DFT results

Q: What does DD-r2SCANH with spin-orbit coupling give for CuZn2GaSe4 (copper zinc gallium selenide) (I-4, no. 82)?
A: The calculated electronic band gap is 1.71 eV.

Task: estimate the the Boltzmann equation for a metal (r2SCAN, scaled by Ziman's formula, with PBEsol's spin-orbit correction) result for LiMgTi2TaC2O3 (R3m) (spin-orbit: if heavy).
Answer: electrical resistivity due to phonon scattering at 77 K in the Ziman approximation, using r2SCAN with any correction for spin-orbit interaction 3.44 uOhm cm